ωB97M-V/SMD//B3LYP-D4 run on third transition state in the aqueous cleavage of the Al-O bond of Al(OH)2(H2O)-OSi(OH)3 (a cluster model of a silicate of Al) by H2O2 (keeping its O-O bond), 3 further explicit waters, etchant at 1 mol/L, a path on which the metal first binds the new group; at this point: H transfer finished: Wiberg bond index (WBI) for the Al-O bond to the departing group = 0.41, central Al atomic charge (IAO) = 1.47 e, leaving O atom charge (IAO) = -0.96 e
ωB97M-V/SMD//B3LYP-D4 run on the second intermediate in the aqueous cleavage of the Al-O bond of [Al(OH)3-OSi(OH)3]⁻ (a cluster model of a silicate of Al) by HF2⁻, 3 further explicit waters, etchant at 1 mol/L, a path on which the metal first binds the new group; at this point: with the bond whole and a new group other than water on the metal (remark: continuum solvation is poor at so high a charge) finished: Wiberg bond index (WBI) for the Al-O bond to the departing group = 0.51, central Al atomic charge (IAO) = 1.46 e, leaving O atom charge (IAO) = -1.07 e
ωB97M-V/SMD//B3LYP-D4 run on second intermediate in the aqueous cleavage of the Al-O bond of Al(OH)2(H2O)-OSi(OH)3 (a cluster model of a silicate of Al) by HO2⁻ (keeping its O-O bond), 3 further explicit waters, etchant at 1 mol/L, a path on which the metal first binds the new group; at this point: with the bond whole and a new group other than water on the metal finished: Wiberg bond index (WBI) for the Al-O bond to the departing group = 0.28, central Al atomic charge (IAO) = 1.46 e, leaving O atom charge (IAO) = -0.86 e
ωB97M-V/SMD//B3LYP-D4 run on first intermediate in the aqueous cleavage of the Al-O bond of Al(OH)2(H2O)-OAl(OH)2(H2O) (a cluster model of Al2O3) by HO2⁻ (keeping its O-O bond), 3 further explicit waters, etchant at 1 mol/L, a path on which the metal first binds the new group; at this point: with the bond whole and a new group other than water on the metal finished: Wiberg bond index (WBI) for the Al-O bond to the departing group = 0.63, central Al atomic charge (IAO) = 1.52 e, leaving O atom charge (IAO) = -1.11 e
ωB97M-V/SMD//B3LYP-D4 run on first intermediate in the aqueous cleavage of the Al-O bond of Al(OH)2(H2O)-OSi(OH)3 (a cluster model of a silicate of Al) by NH2OH (by its O), 3 further explicit waters, etchant at 1 mol/L, a path on which the metal first binds the new group; at this point: with the bond whole and a new group other than water on the metal finished: Wiberg bond index (WBI) for the Al-O bond to the departing group = 0.58, central Al atomic charge (IAO) = 1.52 e, leaving O atom charge (IAO) = -1.07 e
ωB97M-V/SMD//B3LYP-D4 run on intermediate state in Al-O bond cleavage by NH3(aq) in Al2O3 modeled as the cluster Al(OH)2(H2O)-OAl(OH)2(H2O), 3 further explicit waters, etchant at 1 mol/L, a path on which the metal first binds the new group; at this point: with the bond whole and a new group other than water on the metal finished: Wiberg bond index (WBI) for the Al-O bond to the departing group = 0.37, central Al atomic charge (IAO) = 1.49 e, leaving O atom charge (IAO) = -0.89 e, Wiberg bond order (WBO) of the new aluminum–nitrogen bond = 0.35
ωB97M-V/SMD//B3LYP-D4 run on intermediate in the aqueous cleavage of the Al-O bond of AlF2(H2O)-OAl(OH)2(H2O) (a cluster model of Al2O3) by HF with H3O⁺, 3 further explicit waters, etchant at 1 mol/L, its parts already together, a path on which the metal first binds the new group; at this point: with the bond whole and a new group other than water on the metal finished: Wiberg bond index (WBI) for the Al-O bond to the departing group = 0.47, central Al atomic charge (IAO) = 1.69 e, leaving O atom charge (IAO) = -0.91 e
ωB97M-V/SMD//B3LYP-D4 run on Al(OH)2(H2O)-OAl(OH)2(H2O)(aq), before any attack on the bond shown by the dash, its lowest tautomer has a proton moved finished: Wiberg bond index (WBI) for the Al-O bond to the departing group = 0.41, central Al atomic charge (IAO) = 1.58 e, leaving O atom charge (IAO) = -0.90 e, HOMO energy level (E_HOMO) = -10.886 eV, energy of the lowest unoccupied molecular orbital (which may be diffuse) = 0.419 eV